Calculated properties

Compound	Symmetry	Case	Theory	Remark	Result
W5V4 (010) surface	C2/m, #12	4.3 Å thin film	HSE03	-	work function 4.74 eV
Pt5Pd3Cr2	Pm, #6	-	PBEsol	not the ground state	energy of formation -0.10 eV/atom
Ga3PtZr2	P63/mmc, #194	neutral missing zirconium atom, 36-atom supercell, elemental reference states	r2SCAN+SOC	doubtful: it includes the strain energy of another functional's geometry	defect formation energy 1.99 eV
PdPtHfMg	F-43m, #216	neutral antisite hafnium on the platinum sublattice, cell size N_atoms = 32	r2SCAN	-	density of states within about 0.4 eV of the Fermi level 0.592 states/eV per atom